Simulation summary

- RbPt2S3 (R-3m, No. 166), holes in the valence band: r²SCAN with spin–orbit coupling (remark: The undoped crystal's own electrons and holes change the coefficient by 10 μV/K or more up to 10¹⁸ per cm³ at 900 K, and the second set's often at heavier doping and lower temperature too. Those values hang on the gap, and on giving electrons and holes the same relaxation time. r2SCAN usually makes a gap too narrow. HSE06 gives these bands a gap of 2.07 eV) thermopower at room temperature for a doping level of 1e+18 cm⁻³ 699 μV K⁻¹, thermopower at room temperature for a doping level of 1e+19 cm⁻³ 501 μV K⁻¹, thermopower at room temperature for a doping level of 1e+20 cm⁻³ 303 μV K⁻¹, thermopower at room temperature for a doping level of 1e+21 cm⁻³ 106 μV K⁻¹
- SmB3O6 (C2/c, No. 15): r2SCAN (remark: 4f levels left out) calculated E_gap 6.28 eV